formula; symmetry; system; theory; remark; result
CuSiO3; Pmma; -; LDA+U; not the ground state; largest single-site spin moment (m_max) 0.677 Bohr magnetons
NbFeS5; No. 11; 2D slab, 2-layer stack; HSEsol; doubtful: the cells may be in different spin or electronic states, so their differences needn't come from the stated change; largest single-site spin moment (m_max) 2.379 Bohr magnetons
SrFeO2Cl; No. 12; (010) surface plane, 7.8 Å thick; DFT (r2SCAN); not the ground state; largest single-site spin moment (m_max) 3.916 Bohr magnetons
ZnCr2SnO6; No. 146; -; DFT (r2SCAN); -; largest single-site spin moment (m_max) 2.596 Bohr magnetons
Mg4CuO5; I4/mmm; -; HSEsol; -; largest single-site spin moment (m_max) 0.773 Bohr magnetons
Cs4RuO4; No. 87; -; PBEsol+SOC; not the ground state; "largest single-site spin moment (m_max) 1.262 Bohr magnetons; maximum absolute m_orb over all atomic sites 0.006 Bohr magnetons"
Mn3Co7; No. 123; (101) surface plane, 4.8 Å thick; hybrid DFT (HSE06); not the ground state; largest single-site spin moment (m_max) 3.971 Bohr magnetons
Ruddlesden-Popper Sr2TiO4; No. 139; manganese atom occupying a titanium lattice site, sublattice concentration 1/5; DFT (r2SCAN); doubtful: differences from other cells or methods may come from unequal k-meshes, smearings or other settings; largest single-site spin moment (m_max) 2.588 Bohr magnetons
Sr3VSi2O8; P-3m1; P substituting for Si, 1 in 6; DFT (r2SCAN); -; largest single-site spin moment (m_max) 2.492 Bohr magnetons
MnFe2F8; No. 121; (101) surface plane, 8.7 Å thick; HISS; not the ground state; largest single-site spin moment (m_max) 4.409 Bohr magnetons
TiVSn2S8; No. 10; 2D slab, 1 monolayer; HSE06+D3(BJ); -; largest single-site spin moment (m_max) 1.034 Bohr magnetons
NdY3S6; No. 11; (010) surface plane, 5.9 Å thick; hybrid DFT (HSE06); -; largest single-site spin moment (m_max) 2.851 Bohr magnetons
Sc2IrCo; No. 225; (110) surface plane, 4.4 Å thick; BEEF-vdW; -; largest single-site spin moment (m_max) 0.000 Bohr magnetons
Mn2As2O7; No. 12; (110) surface plane, 15.7 Å thick; hybrid DFT (HSE06); "not the ground state; doubtful: the result may have an error that comes from the set-up or the analysis"; largest single-site spin moment (m_max) 4.467 Bohr magnetons
MnAlTe4; No. 10; -; hybrid DFT (HSE06); -; largest single-site spin moment (m_max) 3.908 Bohr magnetons
CeN; Fm-3m; neutral Ce vacancy, 32-atom cell; hybrid DFT (HSE06); -; largest single-site spin moment (m_max) 0.897 Bohr magnetons